With HSE06 ΔSCF on r2SCAN geometries, we obtain for the F–Lu complex (F<sub>O</sub>–Lu<sub>Hf</sub>) in monoclinic hafnium oxide (P2<sub>1</sub>/c) (charge 0, on the O site with 3 Hf at 2.04 to 2.14 Å, atom: F with 2 Hf at 2.11 to 2.25 Å, 1 Lu at 2.22 Å and 3 O at 2.50 to 2.74 Å, part of the defect) (remark: such values missed their lab check, which had only other elements) a F 1s XPS chemical shift vs. F on the O site (q = +1) of -0.35 eV.
With PBEsol, we obtain for the band of the torsion of OH bonded to Si (one mode per cell) at the reacting site after the step O-H* + O-MoOCl3* → (O)2MoOCl2* + HCl (earlier: MoOCl4 binds at O-H and loses Cl as HCl) on amorphous SiO<sub>2</sub> surface carrying 4.1 × 10¹⁴ OH/cm² (A<sub>cell</sub> = 1.5 nm²) (remark: not checked against measurements; one small patch, and a learned potential made the glass; another conformer than in r2SCAN+rVV10; the product may have lower forms; less sure, as it couples to atoms that were held) an integrated IR absorption intensity per cell, polarised along the surface normal of 11 km/mol.